Simulation summary

When the (10-10) surface of WMoN2 (P-3m1) (4.9 Å film) is calculated with LDA (remark: doubtful: it includes the strain energy of another functional's geometry), the surface energy per unit area is 2.37 J m⁻².

When La substituting for Y in YCu (Pm-3m) (3.7% La) is calculated with PBE, the N(E) within ~0.4 eV of EF is 0.688 states/eV per atom.